Formula & Space group & System & Functional & Result \\
\hline
TaRhRu2 & I-4m2 & - & r²SCAN & average volume per atom 15 A^3/atom \\
CaFe2SiP & I4mm & - & MACE-MPA-0 (machine-learned potential) & Voigt–Reuss–Hill shear modulus 78.57 GPa; aggregate Young's modulus Y (VRH) 191.2 GPa; c11 218.7 GPa; c12 62.93 GPa; c13 74.95 GPa; c33 157.5 GPa \\
Sn4Ni & I4/mmm & +1.2% biaxial strain in the (001) plane & GGA-PBEsol & minimum optical phonon frequency ω_min at the Γ point (imaginary modes negative) 22.91 cm^-1 \\
VGe2 & I4/mmm & - & r²SCAN & formation enthalpy -0.1 eV per atom \\